Simulation summary

SrOs2O6 (P-31m) | OFR2 | ΔE_f -1.5 eV per atom
Nb4Rh4Sn3Sb (P-43m) | SOGGA | ΔE_f -0.5 eV per atom
Ta3Mo5 (P-4m2) | HSE06 (remark: doubtful: it includes the strain energy of another functional's geometry) | ΔE_f -0.1 eV per atom
ZnSiAs2 (Pna21) | vdW-DF2 | ΔE_f -0.2 eV per atom; vs experimental value: ZnSiAs2 (I-42d): formation enthalpy = -92.9 kJ/mol, or -0.241 eV/atom